crystal  space group  theory  remark  highest Γ-point phonon frequency [cm⁻¹]
FeHC5O4  C2/m  r2SCAN+U  without LO-TO splitting  3219
orthorhombic Mg₁₄FeCrO₁₆  #47  r2SCAN+U  without LO-TO splitting  634
monoclinic barium superoxide  #14  r2SCAN  without LO-TO splitting  1235
tetragonal Cu₂GeF₆  #136  r2SCAN  has imaginary modes; without LO-TO splitting  567